Within DFT-r2SCAN, Sr2Mg4Zn3Ga in P-4m2 is found to have a Drude plasma energy ħΩ_p of 4.86 eV, a √⟨v_F²⟩ of 5.99 ×10⁵ m/s, a product of resistivity and mean free path of 13.7 ×10⁻¹⁶ Ω m², a smallest intraband plasma frequency of 3.30 eV, a maximum plasma frequency of 5.48 eV and a ρλ product along the best axis of 11.0 ×10⁻¹⁶ Ω m².
Rb2MnV2O6Cl2 in Iba2 was studied in r²SCAN+U, where its formation enthalpy equals -2.3 eV/atom.
C13H18BrNO2S in P-1 was studied in DFT-HSE06, where its computed minimum direct band gap equals 5.05 eV and its computed band-gap energy (incl. SOC) equals 5.00 eV.
CoMnO4 in Pmc21 was studied in DFT-HSE06, where its maximum absolute site-projected moment within Mn spheres equals 2.68 μB and its maximum absolute site-projected moment within Co spheres equals 1.11 μB.